First-principles data

r2SCAN meta-GGA gives MoW₂RuC₄ (Pmm2) a Debye temperature ΘD from the average sound velocity of 679.4 K. DFT (PBE) gives Sn₄Ni₄Ti₃Zr (P4̄3m) a Debye temperature ΘD from the average sound velocity of 391.2 K. DFT (PBEsol) gives Al₂ScYN₄ (R3̄m) a Debye temperature ΘD from the average sound velocity of 777.5 K. DFT (PBEsol) predicts that chalcopyrite zinc germanium diphosphide (I4̄2d) has a Debye temperature ΘD from the average sound velocity of 426.5 K. Measurements on it find a Debye temperature of 428 K (chalcopyrite, calorimetric, 0 K value, low-temperature specific heat). DFT (PBEsol) predicts that Li₄ClF₃ (Pm3̄m) has a Debye temperature ΘD from the average sound velocity of 596.0 K. DFT (PBEsol) predicts that MoWCSi (P3m1) has a Debye temperature ΘD from the average sound velocity of 569.7 K. DFT (PBEsol) gives NiAl2 (Cmcm) a Debye temperature ΘD from the average sound velocity of 369.1 K. DFT (PBEsol) gives ordered Sc₀.₅In₀.₅N (P4/nmm) a Debye temperature ΘD from the average sound velocity of 624.3 K. DFT (PBEsol) predicts that ordered Mg₀.₅Zn₀.₅Se (P3m1) has a Debye temperature ΘD from the average sound velocity of 244.5 K. DFT (PBEsol) gives NbTaC (P3m1) a Debye temperature ΘD from the average sound velocity of 457.5 K. DFT (PBEsol) predicts that ZrHfCN (P4/mmm) has a Debye temperature ΘD from the average sound velocity of 625.1 K. DFT (PBEsol) gives Mo₂Ta (P3̄m1) a Debye temperature ΘD from the average sound velocity of 380.1 K. PET-OMAD-S (machine-learned potential) predicts that MoTa₂B₆ (R3̄m) has a Debye temperature ΘD from the average sound velocity of 641.5 K. r2SCAN meta-GGA predicts that AlMo₂Ti (P4/mmm) has a Debye temperature ΘD from the average sound velocity of 449.9 K. DFT (PBEsol) gives LiLu (Pm3̄m) a Debye temperature ΘD from the average sound velocity of 215.8 K. DFT (PBEsol) predicts that W₂Ta (I4/mmm) has a Debye temperature ΘD from the average sound velocity of 344.7 K. DFT (PBE) predicts that Mo₂Ti (I4/mmm) has a Debye temperature ΘD from the average sound velocity of 426.2 K. DFT (PBEsol) predicts that orthorhombic BaCl2 (Pnma) has a Debye temperature ΘD from the average sound velocity of 191.7 K. r2SCAN meta-GGA gives VTaN (P3m1) a Debye temperature ΘD from the average sound velocity of 495.1 K. DFT (PBEsol) gives Ga₂Li (Fm3̄m) a Debye temperature ΘD from the average sound velocity of 175.4 K. DFT (PBEsol) gives VTiC₂ (P4/mmm) a Debye temperature ΘD from the average sound velocity of 984.2 K. DFT (PBE) gives W₂TaMo (P4/mmm) a Debye temperature ΘD from the average sound velocity of 353.7 K. DFT (PBEsol) predicts that Sr₂SeO (P4/mmm) has a Debye temperature ΘD from the average sound velocity of 325.3 K. DFT (PBEsol) predicts that zinc-blende GaSb (F-43m) (+3% uniaxial strain along [001]) has a Debye temperature ΘD from the average sound velocity of 251.8 K. Measurements on unstrained GaSb (F-43m) find a Debye temperature of 265 K (bulk value). DFT (PBEsol) gives epsilon-titanium(II) hydride (under 12 GPa pressure) a Debye temperature ΘD from the average sound velocity of 544.3 K. r2SCAN meta-GGA gives GaAlAu (R3̄m) (2/2 superlattice) a Debye temperature ΘD from the average sound velocity of 245.5 K. DFT (PBEsol) predicts that L10 CuAu (under 6 GPa pressure) has a Debye temperature ΘD from the average sound velocity of 233.8 K. DFT-LDA predicts that CsNa3Cl4 (Pm-3m) has a Debye temperature ΘD from the average sound velocity of 224.2 K. DFT (PBEsol) gives B3N2As (I-4m2) a Debye temperature ΘD from the average sound velocity of 1132 K. DFT (PBEsol) predicts that CuAu-ordered Ga₀.₅Al₀.₅N (-1% (001) biaxial strain) has a Debye temperature ΘD from the average sound velocity of 721.8 K. DFT (PBEsol) predicts that HgCdMgS₃ (P3m1) has a Debye temperature ΘD from the average sound velocity of 214.6 K. PET-OMAD-S (machine-learned potential) gives Co₂HfSi₂ (I4/mmm) a Debye temperature ΘD from the average sound velocity of 476.9 K.